Computed values

crystal & symmetry & theory & result \\
\hline
beta-Mn-type Al$_{2}$Mo$_{3}$C(211) surface & - & r²SCAN & electron work function 4.1 eV \\
hexagonal AlNb$_{4}$C$_{2}$ & P6$_{3}$/mmc, no. 194 & r²SCAN & average surface energy γ$_{avg}$ of the Wulff particle 2.61 J/m²; Wulff area fraction of the main facet family 32 %; particle flatness (Wulff model) 1; particle elongation (Gibbs–Wulff construction) 1.06; sphericity (Wulff construction) 0.94; formation energy at a particle size of 5 nm -0.302 eV per atom \\
orthorhombic Ga$_{9}$Ru$_{3}$La$_{2}$ & Cmcm, no. 63 & r²SCAN & net magnetic moment μ 0.0 μB/atom \\
ilmenite-type MgSnO3 & R-3 & HSE06 (on a learned potential's structures, which DFT didn't relax again where its forces were small, with any size correction from that potential's own relaxations, and in HSE06's lattice) & E$_{m}$ (H_i, 3D, HSE06) 0.742 eV \\
orthorhombic RhNi$_{2}$Mo & Pmm2, no. 25 & r²SCAN & density 10.50 g/cm^3; signed distance to the hull of all other phases (positive above) 32 meV/atom; cohesive energy E$_{c}$ 5.20 eV per atom; electronic DOS g(E$_{F}$) 0.69 per eV per atom \\
double perovskite MgLa$_{2}$GeO$_{6}$ & - & HSE & calculated E$_{g}$ 6.0 eV \\
beta-MoB(111) surface & Cmcm, no. 63 & r²SCAN & electron work function 4.7 eV \\
Y2Sc3Pd4Si6 & Immm & r²SCAN & calculated E$_{g}$ 0.0 eV \\
cubic AuHf$_{3}$N & Pm$\bar{3}$m, no. 221 & r²SCAN & lowest antisite pair formation energy 2.90 eV \\
tetragonal AlIn$_{3}$P$_{4}$(211) surface & I$\bar{4}$2m, no. 121 & r²SCAN & surface formation energy 0.9 J/m² \\
LuTaN2 & P63/mmc & r²SCAN & cell volume per atom 12 A^3/atom \\
tetragonal Ta$_{2}$CN(110) surface & P4/mmm, no. 123 & r²SCAN & surface formation energy 1.4 J/m² \\